Simulation summary

According to r²SCAN, monoclinic Zn₃Cr₄Hf₂C₃ in No. 15 has a g(EF) of 0.40 per eV per atom.